Calculated properties

According to HSE06 ΔSCF on r²SCAN+rVV10 geometries, an O atom (in ClOV; bonded to V; accepting an H bond from O) of the adsorbed product of the step O-H* + O-VOCl2* → (O)2VOCl* + HCl (earlier: VOCl3 binds at O-H and loses Cl as HCl) on amorphous SiO₂ with 4.1 OH groups/nm² (coverage 0.69 per nm²) (remark: its lab check passed, but had no case like this; one small patch, and a learned potential made the glass; the surface is metastable, as it has a lower form; the product may have lower forms) has a BE(O 1s) relative to E_vac of the surface prior to adsorption (single-line experimental calibration) of 537.72 eV and an O 1s core-level shift with respect to the substrate line of -0.45 eV.
At the harmonic transition-state theory on r²SCAN+rVV10//rev-vdW-DF2 level, SiH₂I₂* → SiH₂I* + I* on the Si-terminated NiSi₂(111) surface with 5.2 CH₂CHCH₂/nm² preadsorbed (1.15 nm² cell) (remark: the same calculation in rev-vdW-DF2 missed its lab check on clean surfaces' barriers; the layer has a lower arrangement that the search missed; the barrier may be too high, as the path starts above the reactants' lowest state; the surface itself rearranges; the layer rearranges into a higher form than its reference, and a lower one may exist; the search may have missed a lower arrangement of the layer; only an estimate, as no saddle converged) shows a decadic logarithm of the reactive sticking coefficient at 300 °C in the absence of blocking by the layer of -15.4.
According to r²SCAN+rVV10 on rescaled r²SCAN geometries, interstitial Ar in TaC (Fm-3m) (Ar takes a site of C and pushes that atom out, under 1 bar of Ar, if no compound forms) (remark: not checked against measurements; the small cell strains the interstitial, raising its energy) has a log₁₀ solubility of Ar (Ar/host atomic ratio) at 100 °C of -197.1, a log₁₀ solubility of Ar (Ar/host atomic ratio) at 400 °C of -111.9 and a log₁₀ solubility of Ar (Ar/host atomic ratio) at 800 °C of -72.4.
At the BEEF-vdW on rev-vdW-DF2 geometries level, an ordered monolayer of the carboxylic acid C12H25NO2 (R-COOH → RCOO* + H*, R = 11-aminoundecyl, H* on a surface anion) on pristine (001) facet of monoclinic-phase HfO₂ (remark: this kind of calculation missed its lab check; at one density or more, includes a rearrangement of the surface) shows a more stable of the coverages 2.53 and 3.79 by energy per molecule of 2.53 molecules/nm².
At the LAK on r²SCAN geometries level, an O atom (bonded to 2 In and 1 Zn at 1.88 to 2.13 Å) in amorphous In-Zn oxide (In:Zn = 2:1) (defect-free, quenched sample 6) (remark: such values missed their lab check; a learned potential made the glass) shows an oxygen-17 quadrupolar coupling C_Q of 5.23 MHz.
According to r²SCAN on HSE06 geometries, N on O's site next to Zn on In's site in bixbyite In2O3 (Ia-3) (charge +3, spin 1/2, on the In site with 6 O at a mean 2.19 Å, about C1 symmetry) has a total spin population on the In atoms of 0.03 electrons, a total spin population on the N atoms of 0.57 electrons, a total spin population on the O atoms of 0.36 electrons and a total spin population on the Zn atoms of 0.03 electrons.
At the ωB97M-V//ωB97X-D3(BJ) level, the homogeneous gas reaction in which InH₂F and SiH₄ swap ligands to yield InH₃ and SiH₃F (remark: not checked against measurements) shows an enthalpy of activation at 298 K (singlet pathway, from separated reactants) of 2.0 kJ/mol.
At the LAK on r²SCAN geometries level, an O atom (bonded to 3 In at 2.05 to 2.22 Å) in indium gallium oxide (amorphous, 3 In per 1 Ga) (defect-free, quenched sample 8) (remark: such values missed their lab check; a learned potential made the glass) shows an oxygen-17 quadrupolar coupling C_Q of 4.58 MHz.
According to r²SCAN on r²SCAN+rVV10 geometries, 2H-MoTe2 (P63/mmc) with Ta on 4.17% of the Mo sites (5.4×10²⁰ cm⁻³) (bulk layered crystal, periodic array of neutral dopants, at the undoped r2SCAN+rVV10 lattice) (remark: the same calculation in HSE06 missed its lab check) has a spin-orbit-induced change in the Drude effective mass of the dopant-free host with the same number of holes in rigid bands of -1 %.
According to harmonic transition-state theory on RPBE//rev-vdW-DF2, Si₃H₈* → SiH₃SiH₂* + SiH₃* on tetragonal MoSi₂(112) (Si-terminated) with 9.7 CO/nm² preadsorbed (1.24 nm² cell) (remark: the surface itself rearranges; the layer rearranges into a lower form than its reference; the layer has a lower arrangement that the search missed; counts from the reactant's rearranged layer; may include a further rebuilding of the surface; only an estimate, as no saddle converged; the reactant is unbound in this method, so this means little) has a 200 °C forward rate constant, log10(k/s⁻¹) of -13.8, a 300 °C forward rate constant, log10(k/s⁻¹) of -8.8 and a 400 °C forward rate constant, log10(k/s⁻¹) of -5.3.
According to r²SCAN+rVV10, the band of the symmetric N-H stretch of weakly hydrogen-bonded NH2 bonded to Hf and Si (the lower in wavenumber of 2 such; one mode per cell) at the reacting site before the step N-HfCl(NH2)2* + NH3 → N-Hf(NH2)3* + HCl (earlier: HfCl4 binds at N-H and loses Cl as HCl, then NH3 replaces the grafted group's Cl with NH2, releasing HCl (twice)) on β-Si3N4(0001) with 6.0 NH2 and 6.0 NH per nm² (1.5 nm² cell) has a bond length averaged over the stretching bonds of 1.020 angstrom, a Cartesian harmonic force constant k coupling the two atoms along their bond of 38.5 eV/Å² and a H···Cl hydrogen-bond length of 2.34 angstrom.
According to rev-vdW-DF2, the elementary step CHCHCHC* → CHCHCC* + H* on the Al/Cu-terminated η2-CuAl(001) surface, with cell axes ordered b < c < a (remark: not checked against measurements) has a ΔE_rxn (species adsorbed separately) of 0.67 eV.
According to r²SCAN on HSE06 geometries, nickel incorporated on the hafnium sublattice in zircon-type hafnium orthosilicate (charge 0, spin 1, about C1 symmetry, nucleus: Ni with 6 O at 2.02 to 2.21 Å, part of the defect and with the most spin) (remark: not checked against measurements) has a C_Q(⁶¹Ni) of 8.61 MHz.
At the RPBE on r²SCAN geometries level, manganese incorporated on the tantalum sublattice in Ta₂AlC (P6₃/mmc, #194) (remark: not checked against measurements) shows a heat of solution of manganese (references: bulk Mn and bulk Ta) of 1.27 eV.
According to dielectric-dependent range-separated hybrid r²SCAN, C interstitial inside the layer of free-standing monolayer 2H-MoTe₂ (remark: a charge is only barely stable; such values missed their lab check) has a double donor level (+/2+) above E_v of 0.10 eV, a double donor level (+/2+) below E_c of 1.80 eV and an ε(+2/+1) vs. vacuum of -5.29 eV.
At the r²SCAN + T-matrix and Boltzmann transport level, a nickel interstitial defect in monoclinic gallia (charge +2, 2 unpaired electrons, no free-carrier scattering, 1e20 defects/cm³, averaged over directions) (remark: this method missed its lab check on dopants that give free carriers; the defect's scattering is probably a little low; leaves out scattering by the defect's spin or reorientation; probably a little high, from the phonon mesh) shows a phonon thermal conductivity degradation (T = 300 K) of 25 % and an additional thermal resistivity at 300 K of 17 m K/kW.
At the HISS level, an O vacancy with added 2 F near the interface of amorphous Al2O3 on β-Ga2O3(-201) (1.1 Å into the β-Ga2O3 from interface 1) (remark: one site in one model; shallow levels aren't counted; includes a wider rearrangement of the stack) shows a stable charge state at E_F = VBM of β-Ga₂O₃ of 2 e and a stable defect charge with Fermi energy at the conduction band bottom of β-Ga₂O₃ of 0.00 e.
According to HSE06 ΔSCF on r²SCAN+rVV10 geometries, a Si atom (bonded to H and 3 N) of intact adsorbed SiH(NMe2)3 on pristine (101) facet of anatase TiO₂ (coverage 0.86 per nm²) (remark: its lab check passed, but had no case like this; at best metastable, as a reacted form is lower) has a BE(Si 2p3/2) relative to E_vac of the surface prior to adsorption (single-line experimental calibration) of 107.34 eV.
At the HSE06 (partly with r²SCAN force constants) + T-matrix and Boltzmann transport level, germanium incorporated on the indium sublattice in indium gallium zinc oxide (R3m, #160) (ordered model, charge +1, no free-carrier scattering, 1e20 defects/cm³, 300 K, relaxation-time approximation) (remark: the same calculation in r2SCAN missed its lab check on dopants that give free carriers; the defect's scattering is probably a little low; the real, disordered material conducts heat much less well) shows a cutoff phonon mean free path for 50% accumulation of κ_lat of 170 nm.
According to r2SCAN, an O atom (bonded to 3 In; 3.29 Å from the defect) at an O vacancy (charge 0; the missing O was bonded to 4 In; nearest metals In at 1.7 Å, In at 2.0 Å, In at 2.5 Å, In at 2.9 Å and Zn at 3.7 Å) in non-crystalline In–Ga–Zn oxide with [In]:[Ga]:[Zn] = 10:1:1 (remark: such values missed their lab check; a learned potential made the glass; the sign means little, as η is near 1) has an oxygen-17 quadrupolar coupling C_Q of 2.66 MHz and an EFG asymmetry parameter η of 0.96.
At the r2SCAN level, an In atom (bonded to 6 O; 2.62 Å from the defect) at interstitial H (charge -1; as a hydroxyl; nearest metals Zn at 2.6 Å, In at 2.6 Å, Ga at 2.6 Å, Zn at 2.6 Å and Ga at 2.7 Å) in non-crystalline In–Ga–Zn oxide with [In]:[Ga]:[Zn] = 5:1:3 (remark: not checked against measurements; a learned potential made the glass; it may ionize in a larger cell; metals trap two of the electrons, and in HSE06 such forms are almost never as stable as charge +1; includes a lasting rearrangement of the glass; without the cell's charged background, about 0.2 eV higher per unit of positive charge; with the core hole its sign may differ) shows an In 1s BE shift (initial state only) vs. mean In BE of the defect-free film of 0.10 eV and a change in the atom's initial-state In 1s binding energy on introducing the defect of -0.35 eV.
According to optB88-vdW//rev-vdW-DF2, CCC(a) → C2(a) + C(a), RuAl(110), Al/Ru termination (remark: not checked against measurements) has a ΔE_rxn (species adsorbed separately) of -0.32 eV.
At the HSE06 level, carbon incorporated on the oxygen sublattice paired with silicon incorporated on the zirconium sublattice in monoclinic zirconium oxide (P2₁/c, #14) (charge -1, spin 1/2, on the O site with 4 Zr at a mean 2.21 Å, about C1 symmetry, nucleus: Zr with 6 O at 2.04 to 2.30 Å and 1 C at 2.38 Å, 2.38 Å from the atom with the most spin) (remark: this charge is never the stable one) shows an atomic f spin population ρ_f (PAW sphere) of 0.001 electrons.
At the r²SCAN with half a core hole level, an O atom (neighbours Ga at 1.91 Å (which has 4 O), Zn at 2.02 Å (4 O), Zn at 2.15 Å (4 O), In at 2.18 Å (5 O); 2.38 Å from the defect) at an O vacancy (charge +2; the missing O was bonded to 1 In, 1 Ga and 2 Zn; nearest metals Ga at 2.1 Å, Zn at 2.4 Å, In at 2.6 Å, Zn at 2.8 Å and In at 3.1 Å) in amorphous In-Ga-Zn oxide (In:Ga:Zn = 2:1:2) (1 eV broadening, energy scale calibrated to ZnO's measured peak) (remark: such values missed their lab check; a learned potential made the glass; includes a lasting rearrangement of the glass) shows an oxygen K-edge XAS onset (0.25 Mb cross-section threshold) of 532.02 eV, an absorption-weighted mean photon energy ⟨E⟩ at the O K edge from 528 to 548 eV of 538.72 eV, a position of the 1st of 4 absorption peaks at the O K edge of 534.5 eV, an O K-edge absorption peak energy (2nd of 4 peaks) of 536.7 eV, a position of the 3rd of 4 oxygen K-edge X-ray absorption peaks of 540.5 eV and an energy of the 4th of 4 peaks in the oxygen K-edge X-ray absorption spectrum of 546.4 eV.
At the PBEsol ΔSCF on HSE06 geometries level, an O atom (bonded to 1 Al at 1.81 Å, 1 Ga at 1.92 Å and 2 Zn at 1.96 to 2.26 Å; 2.8 Å from the defect's centre; 0.3 Å into the amorphous Al2O3 from the interface) at an O vacancy with added N (charge -1; 0.9 Å into the amorphous InGaZn4O7 from the interface) in a stack of a-Al₂O₃-coated a-InGaZn₄O₇ (remark: atoms' shifts narrowly missed their lab check; one small model of the interface) shows an O 1s core-level shift relative to the same atom in the defect-free structure of -0.87 eV, an O 1s chemical shift due to initial-state effects, relative to the same atom in the defect-free system of -0.92 eV and a final-state relaxation contribution to the O 1s BE shift vs. the same atom with no defect of 0.05 eV.
According to ωB97M-V//ωB97X-D3(BJ), the reactant complex of the gas-phase reaction Ru(dmbd)(CO)2 + Si(CH3)(OSiH3)3 → Ru(Si(OSiH3)3)(dmbd)(CH3)(CO)2 (singlet; second reactant: a molecular model of a methyl; surface modeled: a low-k organosilicate; dmbd: 2,3-dimethylbutadiene) (remark: not checked against measurements) has a relative enthalpy at 298 K (vs. separated reactants) of -130.0 kJ/mol.
According to r²SCAN on HSE06 geometries, Ga on Al's site next to Mg on Al's site in theta-Al2O3 (C2/m) (charge +1, spin 1, on the Al site with 4 O at a mean 1.77 Å and the Al site with 6 O at a mean 1.93 Å, about C1 symmetry, nucleus: Al with 4 O at 1.73 to 1.83 Å, 3.56 Å from the atom with the most spin) (remark: the isotropic part lacks core polarization) has an a_iso(²⁷Al) of -9.94 MHz and an axial part b of the aluminum-27 hyperfine interaction (A∥ = A_iso + 2b) of 0.38 MHz.
According to r²SCAN+rVV10, an S atom (in O2S; bonded to 2 O) of reacted SO2 (inserted into a surface Si-Si bond) on Si(100)(2×1) with 0.5 ML OH and 0.5 ML H paired on each dimer, with OH confined to one side of the row (coverage 0.85 per nm²) (remark: the surface is metastable, as it has a lower form; other products may be lower) has a shortest S–O bond of 1.62 angstrom, a longest S–O bond of 1.64 angstrom and a height z (z = 0 at the top heavy atom of the adsorbate-free surface) of 0.3 angstrom.
According to HSE06 on r²SCAN+rVV10 geometries, Ga/La co-doped rocksalt AlN with 12.5% Ga and 12.5% La on the cation sites (stress-free, one quasi-random Al36Ga6La6N48 cell) (remark: the same calculation in r2SCAN+rVV10 missed its lab check) has a relative energy (wurtzite phase = 0) of 498.5 meV per formula unit.
At the CCSD(T)//ωB97X-D3(BJ) level, the gas-phase dissociation BMe2(OCH2CF3) → BMe2 + OCH2CF3 (remark: not checked against measurements) shows a bond dissociation energy at 0 K of 5.99 eV.
At the r2SCAN level, the full screw dislocation in gallium(III) phosphide (F4̄3m, #216) (Burgers vector 1/2⟨110⟩, line along ⟨110⟩, core structure: shuffle set, in the middle of a six-membered ring, dipole array with cores 19 Å apart) (remark: this method missed its lab check; the lowest core is split in two, so its energy depends on the cell) shows a ΔE_core per unit dislocation length, referenced to the core configuration most stable in r2SCAN of 0.087 eV/Å.
At the r²SCAN-D4//ωB97X-D3(BJ) level, the gas-phase dissociative electron attachment e⁻ + GaCl2(NiPr2) → GaCl2 + NiPr2⁻ (remark: not checked against measurements) shows a thermochemical threshold E_th(0 K) of 2.22 eV.